Relaxed structures from a DFT study of interstitial H at the P core of the Lomer edge dislocation in InP (F-43m)

They can include metastable forms and reference structures, such as a clean host or a free molecule. Learned potentials proposed many of the starting structures, and made any amorphous part.

The defect in the dipole's cell (HIn280P280, charge -3), relaxed in r2SCAN:
561
Lattice="20.6708 -20.9767 -2.0937 20.6722 20.9767 2.0832 0 0 16.707" pbc="T T T"
In 20.695 -18.755 -0.012
P 22.857 -17.254 -0.009
P 18.734 -17.186 -0.007
In 21.27 -12.758 -0.002
In 25.396 -12.804 -0.007
In 17.208 -12.635 -0.003
In 13.127 -12.444 -0.004
P 27.55 -11.358 -0.008
P 23.353 -11.251 -0.004
P 19.284 -11.19 -0.004
P 11.02 -11.086 -0.003
P 15.227 -11.089 -0.003
In 8.946 -6.91 -0.004
In 13.093 -6.91 -0.003
In 17.19 -6.824 -0.004
In 21.209 -6.727 -0.006
In 25.363 -6.727 -0.004
In 29.57 -6.69 0.007
In 33.813 -6.689 0.007
P 11.019 -5.532 -0.003
P 6.928 -5.428 -0.004
P 15.11 -5.427 -0.002
P 19.127 -5.22 -0.003
P 23.241 -5.212 -0.009
P 27.417 -5.176 -0.006
P 35.964 -5.175 -0.01
In 9.65 -1.22 -0.003
In 12.389 -1.22 -0.005
In 1.556 -0.752 -0.004
In 5.718 -0.84 -0.004
In 16.321 -0.84 -0.004
In 20.484 -0.753 -0.008
In 24.707 -0.719 -0.012
In 38.676 -0.718 -0.019
In 28.94 -0.631 -0.002
In 34.443 -0.631 -0.003
P 31.69 -5.159 0.059
P 20.227 -20.195 2.082
In 23.119 -15.782 2.08
In 19.006 -15.73 2.083
P 25.276 -14.315 2.079
P 21.114 -14.235 2.083
P 17.116 -14.069 2.083
In 27.542 -9.813 2.084
In 11.02 -9.683 2.085
In 15.216 -9.686 2.085
In 19.3 -9.741 2.083
In 23.37 -9.748 2.083
P 8.919 -8.315 2.085
P 13.12 -8.315 2.086
P 25.455 -8.252 2.083
P 17.27 -8.245 2.085
P 21.317 -8.207 2.083
P 29.609 -8.238 2.091
In 11.019 -4.123 2.085
In 7.058 -4.008 2.085
In 14.981 -4.008 2.086
In 18.901 -3.754 2.084
In 23.022 -3.724 2.081
In 27.268 -3.654 2.081
In 36.114 -3.653 2.078
In 31.692 -3.512 2.087
P 9.07 -2.573 2.086
P 12.969 -2.573 2.084
P 5.25 -2.273 2.085
P 16.789 -2.273 2.085
P 20.881 -2.208 2.083
P 25.047 -2.193 2.082
P 38.335 -2.192 2.075
P 29.354 -2.102 2.081
P 34.025 -2.101 2.08
In 8.504 2.011 2.085
In 13.537 2.011 2.084
In 4.208 2.188 2.086
In 17.833 2.188 2.083
In 22.018 2.221 2.079
In 26.094 2.26 2.067
In 37.292 2.26 2.063
In 29.913 2.762 2.087
In 33.471 2.762 2.082
P 11.022 3.204 2.085
P 6.458 3.612 2.086
P 15.584 3.612 2.084
P 19.856 3.722 2.083
P 23.979 3.79 2.08
P 27.807 4.082 2.082
P 35.578 4.082 2.077
P 31.692 4.478 2.077
In 8.943 8.005 2.086
In 13.099 8.005 2.086
In 17.317 8.172 2.085
In 21.442 8.219 2.086
In 25.503 8.342 2.085
In 29.585 8.533 2.079
P 11.021 9.595 2.086
P 15.162 9.619 2.086
P 19.359 9.725 2.085
P 23.428 9.787 2.085
P 27.484 9.886 2.081
In 21.502 14.25 2.081
In 25.521 14.153 2.081
In 17.348 14.25 2.086
P 19.47 15.765 2.08
P 23.584 15.756 2.081
In 20.695 -18.755 4.175
P 22.857 -17.253 4.17
P 18.734 -17.186 4.173
In 21.269 -12.758 4.168
In 25.391 -12.809 4.168
In 17.208 -12.634 4.169
In 13.127 -12.444 4.175
P 27.546 -11.366 4.168
P 23.351 -11.252 4.169
P 19.284 -11.189 4.17
P 11.02 -11.086 4.173
P 15.227 -11.089 4.173
In 8.946 -6.91 4.174
In 13.093 -6.909 4.175
In 17.191 -6.822 4.173
In 21.209 -6.728 4.172
In 25.366 -6.727 4.17
In 29.59 -6.663 4.168
In 33.793 -6.663 4.169
P 11.019 -5.531 4.174
P 6.928 -5.427 4.173
P 15.111 -5.427 4.175
P 19.128 -5.219 4.173
P 23.242 -5.212 4.171
P 27.421 -5.174 4.17
P 35.96 -5.173 4.167
P 31.691 -5.08 4.168
In 9.649 -1.219 4.175
In 12.389 -1.219 4.172
In 1.56 -0.754 4.176
In 5.719 -0.839 4.174
In 16.32 -0.839 4.174
In 20.479 -0.754 4.172
In 24.693 -0.722 4.172
In 38.691 -0.721 4.165
In 28.943 -0.645 4.169
In 34.44 -0.645 4.168
P 7.932 0.62 4.174
P 14.108 0.62 4.173
P 3.751 0.745 4.175
P 18.289 0.744 4.172
P 22.484 0.78 4.173
P 26.688 0.858 4.17
P 36.696 0.858 4.167
P 30.574 1.379 4.171
P 32.809 1.379 4.166
In 11.021 4.799 4.173
In 6.652 5.104 4.175
In 15.39 5.104 4.173
In 19.594 5.194 4.173
In 23.706 5.245 4.171
In 27.694 5.511 4.171
In 35.691 5.511 4.166
In 31.693 5.827 4.168
P 8.919 6.436 4.173
P 13.123 6.436 4.173
P 17.437 6.661 4.172
P 21.598 6.741 4.171
P 25.595 6.907 4.171
P 29.588 7.143 4.169
P 33.796 7.143 4.168
In 11.021 11.157 4.176
In 15.17 11.164 4.178
In 19.342 11.229 4.172
In 23.411 11.236 4.171
In 27.495 11.29 4.169
P 13.102 12.739 4.186
P 17.256 12.725 4.174
P 25.442 12.731 4.17
P 21.394 12.769 4.17
In 23.809 17.222 4.169
In 19.689 17.253 4.17
P 21.83 18.768 4.169
P 29.609 -8.238 6.245
In 31.692 -3.512 6.25
P 20.223 -20.194 6.265
In 23.124 -15.779 6.258
In 19.018 -15.717 6.255
P 25.28 -14.312 6.258
P 21.124 -14.227 6.256
P 17.121 -14.064 6.256
In 27.542 -9.813 6.252
In 11.02 -9.684 6.262
In 15.217 -9.688 6.262
In 19.299 -9.744 6.26
In 23.369 -9.749 6.258
P 8.919 -8.317 6.262
P 13.12 -8.316 6.262
P 25.455 -8.252 6.256
P 17.27 -8.246 6.261
P 21.316 -8.209 6.26
In 11.019 -4.123 6.262
In 7.058 -4.008 6.262
In 14.981 -4.008 6.263
In 18.901 -3.754 6.262
In 23.022 -3.724 6.262
In 27.268 -3.654 6.259
In 36.114 -3.654 6.256
P 9.07 -2.573 6.263
P 12.969 -2.573 6.261
P 5.25 -2.273 6.262
P 16.789 -2.273 6.262
P 20.881 -2.209 6.262
P 25.047 -2.193 6.262
P 38.335 -2.192 6.256
P 29.355 -2.102 6.257
P 34.026 -2.102 6.256
In 8.504 2.011 6.263
In 13.537 2.012 6.262
In 4.208 2.188 6.265
In 17.833 2.188 6.262
In 22.017 2.221 6.266
In 26.093 2.26 6.274
In 37.292 2.26 6.27
In 29.913 2.762 6.256
In 33.471 2.762 6.251
P 11.021 3.204 6.262
P 6.458 3.613 6.263
P 15.584 3.612 6.261
P 19.856 3.722 6.263
P 23.979 3.79 6.261
P 27.806 4.082 6.26
P 35.578 4.082 6.255
P 31.692 4.478 6.259
In 8.942 8.001 6.262
In 13.099 8.002 6.261
In 17.321 8.167 6.261
In 21.444 8.218 6.256
In 25.503 8.342 6.258
In 29.585 8.532 6.258
P 11.021 9.59 6.262
P 15.166 9.61 6.262
P 19.361 9.724 6.258
P 23.428 9.787 6.258
P 27.484 9.886 6.257
In 17.345 14.25 6.261
In 21.502 14.249 6.26
In 25.52 14.154 6.258
P 19.469 15.764 6.26
P 23.583 15.757 6.258
P 18.763 -17.161 8.342
P 22.868 -17.249 8.346
In 21.271 -12.756 8.346
In 25.397 -12.803 8.346
In 17.208 -12.64 8.35
P 27.551 -11.357 8.345
P 19.283 -11.192 8.348
P 23.354 -11.25 8.347
In 17.191 -6.824 8.35
In 21.209 -6.728 8.349
In 25.363 -6.728 8.344
In 29.57 -6.69 8.33
In 33.813 -6.689 8.331
P 6.928 -5.428 8.349
P 19.127 -5.221 8.35
P 27.417 -5.177 8.347
P 31.691 -5.159 8.278
P 35.965 -5.177 8.343
In 12.389 -1.219 8.349
In 38.676 -0.718 8.349
In 28.94 -0.631 8.339
In 34.443 -0.631 8.339
P 30.575 1.382 8.345
P 32.808 1.382 8.34
In 15.387 5.105 8.35
In 23.694 5.259 8.343
In 27.689 5.516 8.349
In 35.696 5.516 8.343
P 21.588 6.749 8.344
P 25.591 6.912 8.344
P 29.589 7.141 8.346
P 33.795 7.142 8.345
In 11.021 11.157 8.348
In 15.17 11.164 8.346
In 19.342 11.227 8.347
In 23.412 11.232 8.348
In 27.494 11.288 8.346
P 13.103 12.738 8.339
P 17.257 12.724 8.348
P 25.441 12.73 8.345
P 21.395 12.767 8.348
In 23.809 17.222 8.347
P 21.83 18.768 8.348
In 20.707 -18.748 8.355
In 13.128 -12.445 8.351
P 11.02 -11.088 8.35
P 15.229 -11.091 8.35
In 8.946 -6.911 8.35
In 13.093 -6.911 8.351
P 11.019 -5.532 8.35
P 15.111 -5.428 8.351
P 23.241 -5.212 8.351
In 9.649 -1.22 8.351
In 1.556 -0.753 8.355
In 5.718 -0.84 8.351
In 16.32 -0.839 8.351
In 20.483 -0.753 8.352
In 24.707 -0.719 8.356
P 7.932 0.62 8.351
P 14.108 0.62 8.351
P 3.751 0.744 8.354
P 18.289 0.744 8.351
P 22.488 0.781 8.356
P 26.687 0.876 8.38
P 36.697 0.878 8.377
In 11.021 4.8 8.35
In 6.654 5.105 8.351
In 19.588 5.197 8.35
In 31.693 5.823 8.356
P 8.921 6.437 8.351
P 13.121 6.437 8.351
P 17.432 6.663 8.351
In 19.689 17.253 8.351
In 31.692 -3.631 10.341
P 29.413 -2.213 10.331
P 33.968 -2.214 10.331
P 20.24 -20.195 10.435
In 23.128 -15.777 10.435
In 19.024 -15.715 10.437
P 25.283 -14.31 10.434
P 21.128 -14.223 10.437
P 17.117 -14.071 10.436
In 27.547 -9.806 10.435
In 11.02 -9.685 10.439
In 15.217 -9.688 10.438
In 19.3 -9.746 10.437
In 23.371 -9.749 10.436
P 8.919 -8.318 10.438
P 13.12 -8.317 10.439
P 25.456 -8.251 10.434
P 17.271 -8.247 10.438
P 21.316 -8.211 10.437
P 29.614 -8.226 10.433
In 11.019 -4.124 10.438
In 7.057 -4.009 10.438
In 14.982 -4.009 10.439
In 18.903 -3.755 10.438
In 23.03 -3.718 10.441
In 27.256 -3.657 10.443
In 36.127 -3.657 10.44
P 9.069 -2.575 10.439
P 12.969 -2.575 10.437
P 5.249 -2.275 10.439
P 16.79 -2.274 10.439
P 20.882 -2.211 10.439
P 25.053 -2.186 10.45
P 38.329 -2.185 10.444
In 8.507 2.011 10.439
In 13.533 2.011 10.438
In 4.215 2.19 10.441
In 17.825 2.19 10.438
In 22.005 2.228 10.445
In 29.883 2.765 10.416
In 33.502 2.764 10.411
P 11.021 3.205 10.439
P 6.463 3.614 10.44
P 15.578 3.613 10.438
P 19.843 3.726 10.438
P 23.95 3.814 10.43
P 27.78 4.085 10.429
P 35.604 4.086 10.424
P 31.693 4.458 10.437
In 8.943 8.005 10.439
In 13.099 8.005 10.439
In 17.315 8.173 10.439
In 21.441 8.22 10.434
In 25.503 8.336 10.438
In 29.584 8.532 10.435
P 11.021 9.595 10.439
P 15.161 9.619 10.439
P 19.358 9.726 10.435
P 23.428 9.785 10.436
P 27.482 9.884 10.434
In 17.348 14.249 10.435
In 21.502 14.248 10.437
In 25.52 14.152 10.434
P 19.47 15.764 10.44
P 23.584 15.755 10.434
In 26.043 2.271 10.515
In 37.342 2.272 10.51
In 20.707 -18.748 12.516
P 18.763 -17.162 12.531
P 22.869 -17.249 12.523
In 21.272 -12.756 12.527
In 25.397 -12.803 12.523
In 17.208 -12.64 12.523
In 13.128 -12.445 12.526
P 27.551 -11.357 12.522
P 19.283 -11.192 12.525
P 23.354 -11.25 12.526
P 11.02 -11.088 12.528
P 15.229 -11.091 12.527
In 8.946 -6.911 12.527
In 13.093 -6.91 12.527
In 17.191 -6.824 12.526
In 21.209 -6.729 12.525
In 25.365 -6.729 12.524
In 29.595 -6.667 12.522
In 33.787 -6.667 12.522
P 11.019 -5.532 12.527
P 6.928 -5.428 12.526
P 15.111 -5.428 12.528
P 19.127 -5.221 12.527
P 23.242 -5.215 12.525
P 27.423 -5.18 12.524
P 35.959 -5.18 12.52
P 31.691 -5.087 12.522
H 31.689 -1.534 12.52
In 9.65 -1.222 12.528
In 12.389 -1.222 12.525
In 29.818 -0.998 12.522
In 33.56 -0.999 12.522
In 1.566 -0.751 12.529
In 5.724 -0.84 12.527
In 16.315 -0.84 12.527
In 20.474 -0.751 12.526
In 24.747 -0.655 12.525
In 38.636 -0.654 12.519
P 7.936 0.62 12.527
P 14.104 0.62 12.527
P 3.76 0.745 12.529
P 18.28 0.745 12.526
P 22.471 0.78 12.526
P 26.731 0.884 12.524
P 36.653 0.886 12.52
P 30.575 1.438 12.525
P 32.81 1.438 12.52
In 11.021 4.801 12.527
In 6.656 5.107 12.529
In 15.385 5.106 12.527
In 19.584 5.199 12.527
In 23.688 5.261 12.524
In 27.697 5.508 12.524
In 35.687 5.508 12.52
In 31.693 5.819 12.522
P 8.922 6.439 12.528
P 13.12 6.439 12.527
P 17.429 6.666 12.527
P 21.584 6.753 12.525
P 25.595 6.905 12.525
P 29.591 7.14 12.522
P 33.793 7.141 12.522
In 11.021 11.161 12.526
In 15.165 11.171 12.529
In 19.341 11.228 12.525
In 23.412 11.231 12.524
In 27.494 11.288 12.522
P 17.256 12.726 12.525
P 25.441 12.729 12.523
P 13.097 12.75 12.527
P 21.395 12.766 12.524
In 23.808 17.221 12.523
In 19.681 17.259 12.53
P 21.829 18.766 12.526
In 26.043 2.272 14.534
In 37.342 2.272 14.53
P 20.223 -20.194 14.605
In 23.126 -15.778 14.612
In 19.019 -15.717 14.619
P 25.281 -14.311 14.612
P 21.125 -14.226 14.617
P 17.121 -14.064 14.617
In 27.547 -9.806 14.61
In 11.02 -9.684 14.615
In 15.217 -9.688 14.615
In 19.299 -9.745 14.613
In 23.371 -9.748 14.614
P 8.919 -8.317 14.615
P 13.12 -8.316 14.616
P 25.456 -8.251 14.614
P 17.27 -8.246 14.615
P 21.316 -8.21 14.614
P 29.614 -8.227 14.611
In 11.019 -4.123 14.615
In 7.057 -4.009 14.615
In 14.982 -4.009 14.616
In 18.903 -3.755 14.615
In 23.03 -3.717 14.608
In 27.256 -3.657 14.605
In 36.126 -3.656 14.601
P 9.069 -2.574 14.616
P 12.969 -2.574 14.615
P 5.249 -2.274 14.615
P 16.79 -2.274 14.615
P 20.882 -2.211 14.612
P 25.053 -2.186 14.6
P 38.329 -2.185 14.594
In 8.507 2.011 14.616
In 13.533 2.011 14.615
In 4.216 2.19 14.617
In 17.825 2.19 14.614
In 22.005 2.228 14.606
In 29.883 2.765 14.633
In 33.502 2.765 14.629
P 11.021 3.205 14.616
P 6.463 3.614 14.617
P 15.578 3.614 14.615
P 19.843 3.727 14.615
P 23.95 3.814 14.619
P 27.78 4.085 14.62
P 35.605 4.086 14.615
P 31.692 4.458 14.607
In 8.944 8.006 14.616
In 13.098 8.006 14.616
In 17.315 8.173 14.616
In 21.441 8.22 14.615
In 25.503 8.336 14.611
In 29.584 8.531 14.61
P 11.021 9.597 14.616
P 15.161 9.619 14.616
P 19.358 9.726 14.615
P 23.428 9.785 14.613
P 27.483 9.884 14.611
In 17.347 14.248 14.615
In 21.502 14.247 14.613
In 25.52 14.152 14.611
P 19.469 15.762 14.613
P 23.583 15.755 14.611
In 31.691 -3.631 14.703
P 29.413 -2.213 14.713
P 33.967 -2.213 14.712
P 7.932 0.62 16.704
P 14.108 0.619 16.703
P 3.751 0.744 16.704
P 18.289 0.744 16.701
P 22.489 0.781 16.696
P 26.687 0.877 16.668
P 36.697 0.877 16.664
P 30.575 1.382 16.704
P 32.808 1.382 16.699
In 11.021 4.801 16.705
In 6.655 5.106 16.705
In 15.386 5.106 16.703
In 19.587 5.198 16.704
In 23.694 5.259 16.706
In 27.689 5.516 16.701
In 35.696 5.516 16.696
In 31.692 5.823 16.688
P 8.921 6.439 16.705
P 13.121 6.439 16.704
P 17.432 6.665 16.704
P 21.588 6.749 16.705
P 25.591 6.912 16.705
P 29.589 7.141 16.699
P 33.796 7.142 16.698
In 11.021 11.161 16.706
In 15.165 11.171 16.704
In 19.341 11.228 16.703
In 23.412 11.232 16.701
In 27.494 11.288 16.698
P 17.256 12.726 16.704
P 25.441 12.73 16.7
P 13.097 12.751 16.705
P 21.395 12.766 16.701
In 23.808 17.221 16.699
In 19.681 17.26 16.697
P 21.829 18.766 16.699
